1. BiCu₃Se₄ [#121]: r2SCAN density 6.36 g/cm³, energy above competing phases 38 meV/atom, cohesive energy 3.24 eV/atom, states at Fermi level 0.56 per eV per atom